## amorphous TiO₂ with 4.1 OH/nm², tricarbonyl(trimethylenemethane)ruthenium adsorbed on a full inhibitor layer of butanethiol (bound by BuSH + OH* → C4H9S* + H2O; 2.7 per nm²), less one molecule per cell,, surface cell area 1.46 nm²
transition-state theory on r2SCAN+rVV10 results
remark: not checked against measurements; one patch of a glass that a learned potential made; with estimated vibrations
Arrhenius parameter Ea of molecular desorption at 250 °C: 0.50 eV
log10 of the frequency factor for molecular desorption in s⁻¹ at 250 °C: 17.6
log10(k_des/s⁻¹) for molecular desorption at 150 °C: 11.6
log10(k_des/s⁻¹) for molecular desorption at 250 °C: 12.7

## the reaction CH3CH* → CH3C* + H* on Si-terminated C54-TiSi2(111)
RPBE//rev-vdW-DF2 results
barrier height from the adsorbed reactant to the transition state: 0.62 eV